{"compound": "HfNb2CN2", "space_group": "I4mm, tetragonal", "method": "r2SCAN meta-GGA", "unit-cell parameter a [Å]": 3.151, "length of lattice vector c [Å]": 13.65, "mass density [g/cc]": 9.906, "mean nearest-neighbour distance [Å]": 2.198, "shortest interatomic distance d_min [Å]": 2.166}
{"compound": "La2BiTe", "space_group": "R-3m, rhombohedral", "system": "P_Te defect, 1 in 7", "method": "HSE06 hybrid DFT", "DOS within ~0.4 eV of EF [states/eV per atom]": 0.361}
{"compound": "Pt4AgCu5(101)", "space_group": "P4/mmm, tetragonal", "system": "10.8 Å film", "method": "DFT-LDA", "work function φ [eV]": 5.1}
{"compound": "Ru2IrSi3", "space_group": "P4/mmm", "system": "(101) surface, 5.6 Å film", "method": "HSEsol", "calculated electronic band gap [eV]": 0.0}